Computed values

1. monoclinic RbNaMgO₂ (#15), +3% biaxial strain in (001), no Poisson relaxation: PBEsol static permittivity 15.1
2. rhombohedral NaScCuAgCl₆ (#146): r2SCAN+rVV10 (remark: doubtful) hole mass (harmonic mean over directions) 3.995 m_e
3. orthorhombic Pt₂Co₅NiGe₄ (#42): SevenNet-0 (machine-learned potential) volume 13.2 Å³/atom
4. rhombohedral Li₄HgN₂ (#166): PET-OMAD-S (machine-learned potential) volume 10.9 Å³/atom
5. monoclinic copper aluminum ditelluride (#6), under 2 GPa: HSE06+D3 (remark: doubtful) computed smallest direct gap 1.322 eV; vs lab value: CuAlTe2 (I-42d) at ambient pressure: band gap 2.06 eV
6. tetragonal Pb₄CdS₃Se₂ (#107): rev-vdW-DF2 energy of formation -0.60 eV/atom
7. rhombohedral CdHg₂Zn₂S₅ (#160): PBEsol (remark: doubtful: two programs disagree under PBEsol) mean lattice thermal conductivity at 300 K 1.847 W/(m K), lattice thermal conductivity along the c axis at 300 K 0.844 W/(m K), mean lattice thermal conductivity at 300 K with a single isotope of each element 1.877 W/(m K)
8. monoclinic LaYSbBi (#8): r2SCAN volume 33.4 Å³/atom
9. orthorhombic ScAl₃N₄ (#38), +1% equibiaxial strain in (010): HSE06 computed band gap 4.14 eV
10. rhombohedral KCu₄P₃ (#166): BLYP density of states within about 0.2 eV of the Fermi level 0.462 states/eV per atom
11. Ta2Zr2Ru (I4/mmm): r2SCAN (remark: doubtful: it relaxed to a cell whose proportions differ from the given one's by over 8%) lowest optical phonon at the zone centre (negative if imaginary) 74.41 cm⁻¹
12. GeSi5 (P3m1), -1.5% biaxial strain in the (0001) plane: Tersoff (force field) volume 20.0 Å³/atom
13. tetragonal Ti₃WPt₂ (#123): r2SCAN density 12.65 g/cm³, mean distance to the nearest neighbour 2.708 Å, lattice constant a 3.227 Å, lattice constant c 9.040 Å, mean distance from the Pt site to its 14 nearest neighbours 2.918 Å
14. tetragonal Y₄RuCo (#97): r2SCAN volume 23.9 Å³/atom
15. cubic Pb₂AlNbO₆ (#225), under +3.6% shear between [001] and [110]: r2SCAN (remark: without LO-TO splitting) top optical phonon 813 cm-1
16. monoclinic Cd₃Hg₃Se₂S₄ (#8): PET-MAD-S 1.6 (machine-learned potential) volume 26.9 Å³/atom